{"compound": "InGaB2As4", "space_group": "P1", "system": "neutral Ga-on-As antisite (next to 3 B), 32-atom cell, from the pure elements", "method": "SevenNet-l3i5 (machine-learned potential)", "E_f [eV]": 0.66}